Compound; Space group; Case; Theory; Remark; Result
HfSiO4; I41/amd; Ti on Hf's site next to a vacancy of Si, charge -3, spin 1/2, about Cs symmetry, nucleus: O with 2 Hf at 2.05 to 2.12 Å and 1 O at 2.21 Å, with the most spin; DD-PBE0 on HSE06 geometries; -; "isotropic ¹⁷O hyperfine coupling a -66.4 MHz; axial ¹⁷O hyperfine coupling b (A∥ = a + 2b) -131 MHz; quadrupole coupling eQVzz/h of ¹⁷O -14.8 MHz; net spin on the atom (in its Voronoi cell) 0.873 electrons"
amorphous SiO2 with a surface OH density of 4.1 nm⁻²; -; "band of the bend of OH bonded to Si (the lower in wavenumber of 2 such; 2 modes per cell) at the reacting site before the step O-H* + O-HfBr3* → (O)2HfBr2* + HBr (earlier: HfBr4 binds at O-H and loses Br as HBr), 1.5 nm² cell"; r²SCAN+rVV10; "such values missed their lab check in r2SCAN+rVV10; one small patch, and a learned potential made the glass"; "harmonic wavenumber of the band's lowest mode 868 cm-1; harmonic wavenumber of the band's highest mode 874 cm-1"